First-principles data

KAgF5 [P21]
functional: r2SCAN
calculated band-gap energy: 1.0 eV

Na2PdBr6 [R-3]
functional: HSE06
calculated band-gap energy: 1.7 eV